Task: estimate the DFT-r2SCAN result for CdZn4Te5 (P3m1).
Answer: volume 29.9 Å³/atom

Q: What does r2SCANh give for a neutral O monovacancy (VO) in ordered Rb1.5Na0.5RuO4 (P-3m1)?
A: The change of the net moment by a vacancy is 0.00 μB.

Task: estimate the r2SCAN+rVV10 result for the (211) surface of ScZr2Sb (P42/mmc).
Answer: surface energy 1.45 J/m2

Task: estimate the band alignment in G0W0 (on r2SCAN's bands) result for a (11-1)-oriented surface of LuYO2(O2) (Cm).
Answer: ionisation energy by G0W0 at the most stable face 7.18 eV and electron affinity by G0W0 at the most stable face 0.80 eV

Q: What does DFT-PBEsol give for Tb2Ni2Zn (Immm) (remark: 4f levels left out)?
A: The theoretical band gap is 0.00 eV.

Task: estimate the DFT-r2SCAN result for a (100)-oriented surface of YAg16In7B8S32 (I-4) (remark: perhaps lowered by a distortion).
Answer: surface energy 0.61 J/m2

Task: estimate the DFT-r2SCAN result for Ni2CrS4 (C2/m).
Answer: volume 15.5 Å³/atom

Q: What does r2SCAN+rVV10 give for MgIn2Te4 (R-3m)?
A: The volume is 30.0 Å³/atom.

Task: estimate the DFT-HSE06 result for cubic Sc2O3 (Ia-3).
Answer: theoretical least direct gap 5.70 eV
When it is measured, the band gap is 6.0 eV (approximate).

Q: What does r2SCANh give for ordered LiTa0.9375Nb0.0625O3 (Cm)?
A: The theoretical band gap is 4.02 eV.

Task: estimate the r2SCAN+rVV10 result for the (0001) surface of B6As (R-3m) (remark: a learned potential puts a cut that couldn't be used 0.38 J/m² lower).
Answer: semilocal ionisation energy 6.65 eV and semilocal electron affinity 3.80 eV

Task: estimate the DFT-r2SCAN result for Fe6CoSi (R3m) (remark: 37% if the elements aren't told apart).
Answer: share of the equilibrium shape on its main form of face 21 %

Task: estimate the r2SCAN+rVV10 result for a (221)-oriented surface of BaS (Pm-3m) (remark: perhaps lowered by a distortion).
Answer: surface energy 0.68 J/m2

Q: What does DFT-r2SCAN give for Sc2BiS (R-3m)?
A: The shear modulus is 48 GPa and the Young's modulus is 120 GPa.

Task: estimate the DFT-r2SCAN result for CaHf(BO3)2 (R-3).
Answer: formation energy -3.21 eV/atom

Task: estimate the DFT-r2SCAN result for K4CdAs2 (R-3m).
Answer: density 2.58 g/cm³, energy above competing phases -49 meV/atom and cohesive energy 2.01 eV/atom

Task: estimate the DFT-r2SCAN result for Y4TeS2 (Cmcm).
Answer: magnetic moment 0.00 μB/atom

Task: estimate the DFT-r2SCAN result for Sc3TeS (P2_1/m).
Answer: volume 21.2 Å³/atom

Q: What does DFT-r2SCAN give for ScTiGe (I4/mmm)?
A: The magnetic moment is 0.54 μB/atom.

Q: What does r2SCAN+rVV10 give for a (310)-oriented surface of MgZn2Te3 (Imm2)?
A: The surface energy is 0.55 J/m2.

Q: What does DFT-r2SCAN give for S at an interstitial site (S_i) in Mn3C2 (R-3c) (remark: with the framework broken)?
A: The binding energy of one added S atom is -2.39 eV.

Q: What does the RPA on formation and cohesion (on r2SCAN's orbitals) give for InTe5 (Cm)?
A: The formation energy by the RPA is -0.04 eV per atom and the cohesive energy by the RPA is 2.30 eV per atom.

Q: What does DFT-r2SCAN give for Cu2MoO4 (P-1)?
A: The shear modulus is 20 GPa and the Young's modulus is 52 GPa.

Task: estimate the DFT-HSE06 result for orthorhombic SmTiO3 (remark: 4f moments left out).
Answer: largest atomic moment 0.67 μB, magnetisation 0.20 T and lead of parallel spins over the best other order 3 meV per magnetic atom